Calculated properties

B3As2PO12 (C2, No. 5) was studied in r²SCAN, where its formation energy equals -2.01 eV/atom.
Within r²SCAN, SrGe2OF4 (I4/mmm, No. 139) is found to have an average volume per atom of 15.2 Å³ per atom.
Au2PdHf (I4/mmm, No. 139) was studied in r²SCAN, where its formation energy equals -0.61 eV/atom.
V2SrTl4O8 (Pnnm, No. 58) was studied in r2SCAN+rVV10, where its formation energy equals -2.07 eV/atom.
B2 IrLu (Pm-3m, No. 221) was studied in r²SCAN, where its average interband ε2 from 800 to 2500 nm equals 57.2, its mean absorption cross section per unit volume of a small sphere in water at wavelengths from 700 to 1350 nm equals 3.7 μm² per μm³ and its mean absorption cross section per unit volume of a small sphere in water at wavelengths from 400 to 700 nm equals 28.6 μm² per μm³.
Within r2SCAN+rVV10, Na3TeCl (Pm-3m) is found to have an average volume per atom of 26.8 Å³ per atom.
Cs2Te (Pnma) was studied in r2SCAN+rVV10, where its average volume per atom equals 48.5 Å³ per atom.
Cu2KTe2 (I4/mmm, No. 139) was studied in r²SCAN, where its ρph(300 K) along the best-conducting direction (r2SCAN) equals 25.16 micro-ohm cm, its resistivity ratio of the least conductive to the most conductive direction at the r2SCAN level equals 17.26, its Ziman resistivity ρe-ph at T = 77 K (r²SCAN) equals 7.93 micro-ohm cm, its r2SCAN phonon-limited TCR at room temperature equals 0.343 % per K, its electron transport lifetime τtr at room temperature (Drude model, r2SCAN) equals 13.5 fs and its intraband plasma energy at the r2SCAN level equals 3.14 eV.